{"compound": "Zr2TiSn", "space_group": "P4/mmm", "system": "neutral titanium vacancy (VTi), 32-atom cell", "method": "HISS", "density of states N(E) averaged over approximately E_F ± 0.4 eV [states/eV per atom]": 0.812}
{"compound": "ZrSn3S7Te", "space_group": "P3m1", "method": "rVV10", "density of states N(E) averaged over approximately E_F ± 0.4 eV [states/eV per atom]": 0.241}
{"compound": "Ca4Pd3Cu", "space_group": "Pmm2", "method": "PBEsol", "density of states N(E) averaged over approximately E_F ± 0.4 eV [states/eV per atom]": 0.369}
{"compound": "AlB2-type TiB2", "space_group": "P6/mmm", "method": "LDA (VWN)", "density of states N(E) averaged over approximately E_F ± 0.4 eV [states/eV per atom]": 0.143}
{"compound": "Cu2Al3", "space_group": "P-3m1", "system": "Be substituting for Al (6-fold site), 1 in 18", "method": "HSE06", "density of states N(E) averaged over approximately E_F ± 0.4 eV [states/eV per atom]": 0.216}
{"compound": "HfTiGa2", "space_group": "P4/mmm", "system": "tungsten-for-hafnium substitution (WHf), 1 in 8", "method": "HSE06", "density of states N(E) averaged over approximately E_F ± 0.4 eV [states/eV per atom]": 0.440}
{"compound": "enargite-type Cu3SbS4", "system": "phosphorus-for-antimony substitution (PSb), 1 in 4", "method": "PBEsol", "density of states N(E) averaged over approximately E_F ± 0.4 eV [states/eV per atom]": 0.231}
{"compound": "Hf4Ti3C2N5", "space_group": "R3m", "system": "phosphorus-for-nitrogen substitution (PN) (site 2 of 5), 6.67% P", "method": "LDA", "density of states N(E) averaged over approximately E_F ± 0.4 eV [states/eV per atom]": 0.315}
{"compound": "Zr6CuGe2", "space_group": "P-62m", "method": "PBEsol", "density of states N(E) averaged over approximately E_F ± 0.4 eV [states/eV per atom]": 1.056}
{"compound": "D011 nickel trialuminide", "method": "PBEsol", "density of states N(E) averaged over approximately E_F ± 0.4 eV [states/eV per atom]": 0.287}
{"compound": "In2Al2N3Sb", "space_group": "Pm", "method": "HSE12", "density of states N(E) averaged over approximately E_F ± 0.4 eV [states/eV per atom]": 0.100}
{"compound": "LaHfRh2", "space_group": "P4/mmm", "system": "neutral lanthanum-on-hafnium antisite defect (LaHf), 32-atom cell", "method": "HISS", "density of states N(E) averaged over approximately E_F ± 0.4 eV [states/eV per atom]": 0.604}
{"compound": "PbCdSn2TeSe3", "space_group": "Pmmm", "method": "HSE06", "density of states N(E) averaged over approximately E_F ± 0.4 eV [states/eV per atom]": 0.052}
{"compound": "SrCo2Ga5", "space_group": "Immm", "method": "LDA", "density of states N(E) averaged over approximately E_F ± 0.4 eV [states/eV per atom]": 0.603}
{"compound": "MgCdPt4Ga2", "space_group": "Cmmm", "method": "r²SCAN", "density of states N(E) averaged over approximately E_F ± 0.4 eV [states/eV per atom]": 0.258}
{"compound": "L12 YPd3", "method": "PBEsol", "density of states N(E) averaged over approximately E_F ± 0.4 eV [states/eV per atom]": 0.626}
{"compound": "TaWMo2Se8", "space_group": "Imm2", "system": "Ga substituting for Mo, 1 in 4", "method": "rev-vdW-DF2", "remark": "doubtful: the cells may differ in a second way, such as a distortion that only some of them made, so their differences needn't come from the stated change", "density of states N(E) averaged over approximately E_F ± 0.4 eV [states/eV per atom]": 0.472}
{"compound": "Fe3Co4Si", "space_group": "I4/mmm", "method": "r²SCAN+rVV10", "density of states N(E) averaged over approximately E_F ± 0.4 eV [states/eV per atom]": 0.386, "near-E_F spin polarization [%]": -27.34, "max. atomic spin moment m_s [Bohr magnetons]": 3.149}
{"compound": "Ba2SnBi2", "space_group": "P4/mbm", "system": "neutral hydrogen interstitial (H(i)), 30-atom cell", "method": "optB88-vdW", "density of states N(E) averaged over approximately E_F ± 0.4 eV [states/eV per atom]": 0.469}
{"compound": "Ba3Pt3Ga", "space_group": "P-1", "method": "HSE06", "density of states N(E) averaged over approximately E_F ± 0.4 eV [states/eV per atom]": 0.377}
{"compound": "ScZn2", "space_group": "P-62m", "system": "neutral zinc vacancy (VZn) (next to 6 Sc and 3 Zn), 27-atom cell", "method": "PBEsol", "density of states N(E) averaged over approximately E_F ± 0.4 eV [states/eV per atom]": 0.628}
{"compound": "CoRu3Cu3", "space_group": "Imm2", "method": "PBEsol", "density of states N(E) averaged over approximately E_F ± 0.4 eV [states/eV per atom]": 1.108, "near-E_F spin polarization [%]": -16.00, "max. atomic spin moment m_s [Bohr magnetons]": 1.177}
{"compound": "Ti3Ru2Cu", "space_group": "P4/mmm", "system": "palladium-for-copper substitution (PdCu), 1 in 4", "method": "HSE06", "density of states N(E) averaged over approximately E_F ± 0.4 eV [states/eV per atom]": 0.406}
{"compound": "Ba2NbMoO6", "space_group": "Fm-3m", "system": "gallium-for-molybdenum substitution (GaMo), 1 in 4", "method": "r²SCAN+rVV10", "density of states N(E) averaged over approximately E_F ± 0.4 eV [states/eV per atom]": 0.100, "near-E_F spin polarization [%]": 30.36, "total spin magnetic moment of the cell [Bohr magnetons]": 8.667, "max. atomic spin moment m_s [Bohr magnetons]": 1.643}